Calculated properties

Compound & Case & Theory & Remark & Segregation energy from the film's middle (negative if favorable) [eV per Ga] \\
\hline
m-ZrO$_{2}$ ($\bar{1}$11) slab in vacuum (P21/c, 6 cation layers) & gallium doping in the second cation plane, 2 Ga in place of Zr plus 1 O vacancy per 44 Å², bare surfaces & one-shot HSE06 on r2SCAN+rVV10 orbitals and geometries & the same calculation in r2SCAN+rVV10 missed its lab check & -0.238 \\
freestanding anatase-phase (I41/amd) TiO$_{2}$ nanosheet with (101) faces and 6 cation layers & p(2×1), clean surfaces, 2 substitutional Ga at Ti sites with 1 O vacancy per 39 Å² cell, dopants in the surface cation layer & r2SCAN on r2SCAN+rVV10 geometries & the same calculation in r2SCAN+rVV10 missed its lab check & -0.304 \\
freestanding corundum-type Al$_{2}$O$_{3}$ (α phase, R$\bar{3}$c) nanosheet with (0001) faces and a thickness of 7 cation layers & bare (2×2) cell, 1 Ga_Al per 78 Å², dopants in the outermost cation layer, indexed on a 4.8 × 4.8 × 13.0 Å cell & LDA on r2SCAN+rVV10 geometries & the same calculation in r2SCAN+rVV10 missed its lab check & -0.614 \\